Simulation summary

LAK on r2SCAN geometries predicts that an In atom (bonded to 5 O at 2.00 to 2.61 Å) in InGaZnO4 (amorphous, low density, 5.53 g/cm³) (no defects, quench #3) (remark: such values missed their lab check, which had only other elements; a learned potential made the glass; the sign means little, as η is near 1) has a quadrupole coupling C_Q of ¹¹⁵In of 368 MHz. LAK on r2SCAN geometries gives an In atom (with a share of the trapped electrons; neighbours O at 2.11, 2.18, 2.18 and 2.30 Å; nearest metal In at 2.89 Å; 2.71 Å from the defect) at interstitial H (charge -1; as a hydroxyl; nearest metals Ga at 2.4 Å, Ga at 2.7 Å, In at 2.7 Å, Ga at 2.8 Å and Ga at 3.1 Å) in amorphous In-Ga-Zn-O (In:Ga:Zn = 2:1:1) (remark: such values missed their lab check, which had only other elements; a learned potential made the glass; the structure isn't a minimum in HSE06; it may ionize in a larger cell; metals trap two of the electrons, and in HSE06 such forms are almost never as stable as charge +1) a quadrupole coupling C_Q of ¹¹⁵In of 264 MHz and a field-gradient asymmetry η of 0.47. r2SCAN with semicore states predicts that an In atom (bonded to 6 O at 2.06 to 2.29 Å) in amorphous In-Ga-Zn-O (In:Ga:Zn = 1:1:2) (no defects, quench #4) (remark: such values missed their lab check, which had only other elements; a learned potential made the glass) has a quadrupole coupling C_Q of ¹¹⁵In of 167 MHz. r²SCAN gives an In atom (bonded to 5 O at 2.08 to 2.31 Å) in amorphous In-Ga-Zn oxide (In:Ga:Zn = 5:1:6) (defect-free, quenched sample 4) (remark: such values missed their lab check, which had only other elements; a learned potential made the glass; the sign means little, as η is near 1) a quadrupole coupling C_Q of ¹¹⁵In of -251 MHz and a field-gradient asymmetry η of 0.92. LAK on r2SCAN geometries gives an In atom (bonded to 5 O; 3.90 Å from the defect) at an O vacancy (charge +2; the missing O was bonded to 1 In and 2 Ga; nearest metals Ga at 2.1 Å, In at 2.3 Å, Ga at 2.8 Å, In at 3.4 Å and Ga at 3.4 Å) in amorphous oxide of In and Ga in the atomic ratio 3:1 (remark: such values missed their lab check, which had only other elements; a learned potential made the glass; includes a lasting rearrangement of the glass; the sign means little, as η is near 1) a quadrupole coupling C_Q of ¹¹⁵In of -163 MHz. HSE06 on r2SCAN geometries gives an In atom (bonded to 5 O at 2.07 to 2.32 Å) (the lower in coupling of 2 such) in amorphous In2O3 (defect-free, quenched sample 2) (remark: such values missed their lab check, which had only other elements; a learned potential made the glass) a quadrupole coupling C_Q of ¹¹⁵In of -234 MHz.